HSE06 hybrid DFT predicts that a pair made of tungsten on the hafnium site and lutetium on the hafnium site in monoclinic hafnium oxide (charge -1, spin 1, about C1 symmetry, nucleus: Lu with 7 O at 2.15 to 2.35 Å, part of the defect, 3.3 Å from the atom with the most spin) has a net spin on the atom (in its Voronoi cell) of 0.001 electrons, a net s spin on the atom (in its PAW sphere) of 0.001 electrons and a net f spin on the atom (in its PAW sphere) of 0.001 electrons. PBEsol on HSE06 geometries predicts that vanadium (V, which isn't a vacancy) on Si's site in 4H-SiC (P63mc) (4H polytype, charge -1, spin 1, on the quasi-cubic site of Si, about C3v symmetry, nucleus: Si with 4 C at 1.88 to 1.90 Å, 4.39 Å from the atom with the most spin, mean of 3 alike) has a net spin on the atom (in its Voronoi cell) of 0.001 electrons.